Al_Hf point defect close to the interface of amorphous HfO₂ on amorphous Al₂O₃, 5.5 Å from interface 2 in a-HfO₂, coordinated by 6 O by hybrid DFT (HSE06) (remark: one site in one model; shallow levels aren't counted) -> lowest-formation-energy charge state with the Fermi level at the valence band edge of amorphous HfO₂ 1 e, thermodynamically stable charge state for EF at the a-HfO₂ CBM -1 e